Computed values

Formula; Case; Theory; Remark; Result
bilayer of α-In2Se3-type Al2Se3 (fourfold side down) sliding from AbBcA BaAcB to AbBcA CbBaC stacking; stacking order: bottom → top, anions: uppercase; r2SCAN+rVV10; "not checked against measurements; rough, as the gap is nearly or fully closed; a change to the β form may be easier than sliding"; "sliding barrier (out of AbBcA BaAcB stacking) 14.51 meV per unit cell; sliding barrier per area (out of AbBcA BaAcB stacking) 1.193 meV/Å²; sliding barrier (out of AbBcA CbBaC stacking) 12.50 meV per unit cell"
PtS2 bilayer with antiparallel layers shifting laterally from AbC AcB to AbC BaC stacking order; compressive normal stress of 8 GPa across the layers, letters run bottom to top, capital letters denote anions; optB86b-vdW; "not checked against measurements; this method probably binds layers somewhat too strongly"; "sliding barrier 82.00 meV per unit cell; sliding barrier per area 7.539 meV/Å²"